Calculated properties

With r2SCAN on HSE06 geometries, we obtain for the W–Ca complex (W_Hf–Ca_Hf) in m-HfO2 (charge -2, spin 1, about C1 symmetry, nucleus: Hf with 7 O at 1.97 to 2.30 Å, 3.39 Å from the atom with the most spin) (remark: hardly checked against measurements for such a metal; the isotropic part lacks core polarization) an isotropic ¹⁷⁷Hf hyperfine coupling a of 3.26 MHz and an axial ¹⁷⁷Hf hyperfine coupling b (A∥ = a + 2b) of 0.45 MHz.
Calculations on Sr on Hf's site next to Ta on Hf's site in HfZrO4 (space group Pc) (polar orthorhombic phase, Hf and Zr in alternate (001) planes, charge -2, spin 1/2, about C1 symmetry, nucleus: Hf with 7 O at 2.03 to 2.26 Å, 3.75 Å from the atom with the most spin) with HSE06 (remark: hardly checked against measurements for such a metal; the isotropic part lacks core polarization) yield an isotropic ¹⁷⁷Hf hyperfine coupling a of 2.57 MHz and an axial ¹⁷⁷Hf hyperfine coupling b (A∥ = a + 2b) of 0.38 MHz.
With PBEsol on HSE06 geometries, we obtain for La replacing Hf (La_Hf) in hafnon (HfSiO4) (charge +1, spin 1, about C1 symmetry, nucleus: Hf with 8 O at 2.04 to 2.29 Å, 2.08 Å from the atom with the most spin, mean of 2 alike) (remark: the defect's images may have set the spin's place; the isotropic part lacks core polarization) an isotropic ¹⁷⁷Hf hyperfine coupling a of -6.16 MHz and an axial ¹⁷⁷Hf hyperfine coupling b (A∥ = a + 2b) of -0.21 MHz.